Calculated properties

According to r2SCAN, YCo2GeC in Cmcm has a resistivity times mean free path along worst axis of 23.9 ×10⁻¹⁶ Ω m².
According to r2SCAN, Al6Au2Ga in Immm has a formation energy of -0.3 eV per atom.
At the r2SCAN+rVV10 level, C8H13NO6 in P2_1 shows an electrons per atom (filled shells, N 2p) of 1.9 and a band centre from the valence band top (filled shells, N 2p) of -7.65 eV.
According to r2SCAN, Al4Fe2Y3 in P-1 has a volume of 19 Å³ per atom.
At the r2SCAN+U level, Na3Ni2O6Pt in C2/m shows a volume of 10 Å³ per atom.
At the r2SCAN level, Mg2IrPt in Fm-3m shows an absorption of a small sphere in water (400 to 700 nm) of 21 μm²/μm³ and an absorption of a small sphere in water (700 to 1350 nm) of 4.2 μm²/μm³.
At the r2SCAN level, O9Se2V2 in P2_1/c shows an electrons per atom (filled shells, V 3d) of 2.9, a band centre from the valence band top (filled shells, V 3d) of -3.27 eV, an electrons per atom (filled shells, Se 4p) of 2.0, a band centre from the valence band top (filled shells, Se 4p) of -4.69 eV, an electrons per atom (filled shells, O 2p) of 4.7 and a band centre from the valence band top (filled shells, O 2p) of -2.57 eV.
According to r2SCAN, Y2AgAl8 in P4/mmm (remark: metallic, and in good metals electrons carry most of the heat) has a bulk over shear modulus of 1.52, a longitudinal sound speed of 6.14 km/s, a transverse sound speed of 3.63 km/s, a mean sound speed of 4.02 km/s, a Debye temperature of 449 K and a minimum lattice thermal conductivity of 1.0 W/(m K).
At the r2SCAN level, CuGa3Zn in P-1 shows an electrons per atom (filled shells, Cu 3d) of 9.7, a band centre from the Fermi level (filled shells, Cu 3d) of -3.48 eV, an electrons per atom (filled shells, Zn 3d) of 9.9, a band centre from the Fermi level (filled shells, Zn 3d) of -7.95 eV, an electrons per atom (filled shells, Ga 4s) of 1.1 and a band centre from the Fermi level (filled shells, Ga 4s) of -7.17 eV.
At the r2SCAN level, Ca3Ge2In3Pd in P-62m shows a plasma frequency of 3.26 eV, a rms Fermi velocity of 6.14 ×10⁵ m/s, a resistivity times mean free path of 30.5 ×10⁻¹⁶ Ω m², a lowest plasma frequency of 3.19 eV, a highest plasma frequency of 3.42 eV and a resistivity times mean free path along best axis of 25.0 ×10⁻¹⁶ Ω m².
At the r2SCAN level, AgGa2SrZn in I-4m2 shows a colour CIELAB (L*) of 80, a colour CIELAB (a*) of -1, a colour CIELAB (b*) of 4 and a colour CIELAB (C*) of 4.
At the HSE06 level, Na2NiBr4 in Cmmm shows a calculated band gap of 3.7 eV.
At the r2SCAN+rVV10 level, F4Se in P2_12_12_1 shows an electrons per atom (filled shells, Se 4p) of 1.7, a band centre from the valence band top (filled shells, Se 4p) of -5.47 eV, an electrons per atom (filled shells, F 2p) of 5.4 and a band centre from the valence band top (filled shells, F 2p) of -3.13 eV.
According to r2SCAN, Cu6GeZn in P-6m2 has a formation energy of 0.0 eV per atom.
At the r2SCAN level, NiY4Zn3 in P4/mmm (remark: metallic, and in good metals electrons carry most of the heat) shows a bulk over shear modulus of 1.97, a longitudinal sound speed of 4.48 km/s, a transverse sound speed of 2.47 km/s, a mean sound speed of 2.75 km/s, a Debye temperature of 293 K and a minimum lattice thermal conductivity of 0.67 W/(m K).
According to r2SCAN, Ba13Sr3 in Amm2 has a volume of 65 Å³ per atom.
At the r2SCAN level, tetragonal FOY shows a field gradient Vzz (F) of -0.49 ×10²¹ V/m² and a field gradient's asymmetry (F) of 0.00.
At the r2SCAN level, Ag5LaMg4 in P4/mmm shows a reflectance (450 nm) of 77 %, a reflectance (550 nm) of 73 %, a reflectance (633 nm) of 71 % and a reflectance (650 nm) of 71 %.
According to r2SCAN, AgLa2O6Pt in C2/m has a field gradient Vzz (Ag) of -4.80 ×10²¹ V/m², a field gradient's asymmetry (Ag) of 0.16, a field gradient Vzz (La) of -15.3 ×10²¹ V/m², a field gradient's asymmetry (La) of 0.89, a quadrupole coupling size (La) of 76.1 MHz and a highest NQR line (La) of 14.9 MHz.
At the r2SCAN level, Cu2LaNi3 in P6/mmm shows an electrons per atom (filled shells, La 5d) of 2.5, a band centre from the Fermi level (filled shells, La 5d) of -3.02 eV, an electrons per atom (filled shells, La 4f) of 0.2, a band centre from the Fermi level (filled shells, La 4f) of -2.04 eV, an electrons per atom (filled shells, Ni 3d) of 8.9 and a band centre from the Fermi level (filled shells, Ni 3d) of -1.61 eV.
According to r2SCAN+rVV10, Cl5Nd3S2 in P2_1/c has an electron effective mass of 2.80 electron masses.
According to r2SCAN, Cr3S5Tl in C2/m has a field gradient Vzz (Tl) of -6.26 ×10²¹ V/m² and a field gradient's asymmetry (Tl) of 0.02.
At the r2SCAN level, Tb12Re5C15 in P-62m shows a unscreened plasma energy of free electrons of 1.39 eV, a lowest plasmon of 17.04 eV, a sunlight absorbed by an opaque piece of 57 %, a daylight through a 10 nm film of 31 %, a width of hyperbolic range of 0.00 eV and a mean interband ε2 from 800 to 2500 nm of 13.
At the r2SCAN level, AgMnZr6 in I4/mmm shows a plasma frequency of 3.10 eV, a rms Fermi velocity of 2.91 ×10⁵ m/s, a resistivity times mean free path of 16.1 ×10⁻¹⁶ Ω m², a lowest plasma frequency of 2.50 eV, a highest plasma frequency of 3.37 eV and a resistivity times mean free path along best axis of 13.5 ×10⁻¹⁶ Ω m².
At the r2SCAN level, NbPd2Pt2 in C2/m shows an elastic constant (C46) of -1.7 GPa.
According to r2SCAN, AlCaY in P6_3/mmc has a colour CIELAB (L*) of 78, a colour CIELAB (a*) of 2, a colour CIELAB (b*) of 10 and a colour CIELAB (C*) of 11.
At the r2SCAN level, IrRuZn in I4mm shows a quadrupole coupling size (Zn) of 11.9 MHz and a highest NQR line (Zn) of 3.58 MHz.
At the r2SCAN+rVV10 level, ZrTiTe4 in C2/m shows an interband ε2 (0.5 eV) of 5.5, an interband ε2 (0.75 eV) of 17, an interband ε2 (1 eV) of 23, an interband ε2 (1.25 eV) of 24, an interband ε2 (1.5 eV) of 18 and an interband ε2 (2 eV) of 6.9.
At the r2SCAN level, CO5Sc6 in C2/m shows an elastic constant (C44) of 137 GPa, an elastic constant (C55) of 138 GPa, an elastic constant (C66) of 124 GPa, an elastic constant (C15) of -17.7 GPa, an elastic constant (C25) of 16.2 GPa and an elastic constant (C35) of 0.9 GPa.
At the r2SCAN+rVV10 shifted to the HSE06 gap level, Cd2S4Sn in I-4 shows a refractive index at 589 nm (across c) of 2.55 and a refractive index at 589 nm (along c) of 2.56.
According to r2SCAN, Pt5Cu2Au in Pbam has an interband ε2 (0.5 eV) of 152, an interband ε2 (0.75 eV) of 93, an interband ε2 (1 eV) of 54, an interband ε2 (1.25 eV) of 35, an interband ε2 (1.5 eV) of 28 and an interband ε2 (2 eV) of 21.
According to r2SCAN, InLa2Sc in I4/mmm has an electrons per atom (filled shells, In 5s) of 1.2, a band centre from the Fermi level (filled shells, In 5s) of -5.42 eV, an electrons per atom (filled shells, In 5p) of 2.3 and a band centre from the Fermi level (filled shells, In 5p) of -1.51 eV.